Calculated properties

At the DFT (r2SCAN) level, HfBi (Cmcm, orthorhombic) shows a compression modulus of 94 GPa.

At the Eliashberg theory (on r2SCAN's linear response, with PBEsol's spin-orbit correction) level, breithauptite (NiSb) shows a γ (r2SCAN, with SOC correction if any) of 2.51 mJ/(mol K²), an anisotropic Migdal–Eliashberg critical temperature Tc (r²SCAN, SOC-corrected where applicable) of 0.0 K, an electron-phonon mass enhancement parameter λ of 0.28, a superconducting transition temperature from isotropic Eliashberg theory of 0.0 K, a r2SCAN λ⟨ω²⟩ with spin-orbit correction where applied of 81 meV² and a logarithmic average phonon frequency ω_log in r2SCAN, including any spin-orbit correction of 14.5 meV.

According to Meep, on r2SCAN with the gap of HSE06, Ni2CrWO8 (Pmmn) has a polarization extinction ratio (PER) of the wire grid at 193 nm of 43.3 dB and a wire-grid polarizer transmittance at 193 nm of 28 %.

At the r2SCAN, from the optical spectrum level, BaPd (Cmcm) shows a Drude plasma energy ħω_p of 1.68 eV.

At the DFT (r2SCAN) level, Ca6RuBi2 (P21/c, monoclinic) shows a compression modulus of 25 GPa.

According to DFT (r2SCAN), ScOs3C (Pm-3m, cubic) has a compression modulus of 296 GPa.

At the hybrid DFT (HSE06) level, RhTa9O24 (P1) shows a calculated Eg (direct) of 3.43 eV.

At the r2SCAN+U level, HfW24O50 (P3, trigonal) shows a compression modulus of 246 GPa.

At the r2SCAN+rVV10 level, CsSbAs (C2/m, monoclinic) shows an enthalpy of formation of -0.48 eV atom⁻¹.

According to r2SCAN+rVV10, InGa2Se4 (P-3m1, trigonal) has a BTE-calculated LTC along the a axis at room temperature using r2SCAN of 7.74 W m⁻¹ K⁻¹, a b-axis κl at room temperature obtained by solving the BTE with the r²SCAN functional of 7.74 W m⁻¹ K⁻¹, a r2SCAN BTE lattice thermal conductivity along c at room temperature of 0.69 W m⁻¹ K⁻¹, a phonon mean free path at 50% cumulative lattice thermal conductivity at room temperature (BTE, r2SCAN) of 59.3 nm, a r2SCAN-BTE orientationally averaged lattice thermal conductivity at room temperature in the isotopically pure limit of 5.49 W m⁻¹ K⁻¹ and a Γ_4ph/Γ_total of heat-carrying phonons at room temperature (r2SCAN, BTE) of 9.0 %.

According to linear response in r2SCAN, Er2Au2Sn (P42/mnm, tetragonal) has an electron-phonon mass enhancement parameter λ of 0.39.

At the Boltzmann equation in r2SCAN level, LuV(BO3)2 (R-3, rhombohedral) (temperature: 300) (remark: without scattering by spins) shows an average lattice thermal conductivity at room temperature from the Boltzmann transport equation with r2SCAN of 9.64 W m⁻¹ K⁻¹, a lattice thermal conductivity along the least conductive direction at room temperature (r2SCAN) of 8.70 W m⁻¹ K⁻¹ and a ratio of maximum to minimum directional lattice thermal conductivity at room temperature from the Boltzmann transport equation with the r2SCAN functional of 1.15.